Simulation summary

With r2SCAN, we obtain for a neutral Li monovacancy in ReCa2LiO6 in C2/m (calculated in a cell of 40 atoms) a net spin magnetic moment per cell of 0.995 μB and a largest local spin magnetic moment μ_spin of 0.070 μB. With mBEEF, we obtain for Lu5ScIrO12 in P1 (remark: doubtful: it includes the strain energy of another functional's geometry) an energy of mixing ΔE_mix (reference states: Sc6IrO12 and Lu6IrO12, both in space group R-3) of 2.149 meV atom⁻¹.